DFT results

We ran DFT (PBEsol) on Pd4Ge4SeS3 (P1) and found that its energy of formation is -0.50 eV per atom. When A15 Ti₃Ir is calculated with HSE06 hybrid DFT (remark: doubtful: it includes the strain energy of another functional's geometry), the energy of formation is -0.61 eV per atom. When CaMgCu (Pbcm) is calculated with HSE06 hybrid DFT (remark: doubtful: it includes the strain energy of another functional's geometry), the energy of formation is -0.10 eV per atom. We ran rVV10 on a 2D sheet of Hf₄ZrSe₈Te₂ (Cm, #8) (thickness 1 layer) and found that its energy of formation is -1.07 eV per atom. We ran BEEF-vdW on a 2D sheet of NiTa₂S₆ (C2/m, #12) (thickness 1 layer) (remark: doubtful: it includes the strain energy of another functional's geometry) and found that its energy of formation is -0.83 eV per atom. We ran HSE06 hybrid DFT on YScTa₂Ir₄Sb₄ (Pm, #6) and found that its energy of formation is -1.01 eV per atom. When Ga₄AlIn₃As₄Sb₄ (Cm, #8) is calculated with PET-OMAD-S (machine-learned potential), the energy of formation is -0.01 eV per atom. When KMgSbBr₄Cl₂ (C2, #5) is calculated with DFT (PBEsol), the energy of formation is -1.38 eV per atom. We ran DFT-LDA on Pd₃Cu₂Au₃ (Amm2, #38) (remark: doubtful: it includes the strain energy of another functional's geometry) and found that its energy of formation is -0.06 eV per atom. When Cs2Ca2H2Cl3F (Fmmm) is calculated with r2SCAN meta-GGA, the energy of formation is -2.08 eV per atom. When ordered Rb₀.₇₅K₀.₂₅Cl₂ (P1, #1) is calculated with r2SCAN meta-GGA (remark: doubtful: it includes the strain energy of another functional's geometry), the energy of formation is -1.53 eV per atom. We ran rSCAN on ordered Si₀.₅Ge₀.₂₅Sn₀.₂₅ (P2/m, #10) and found that its energy of formation is 0.15 eV per atom.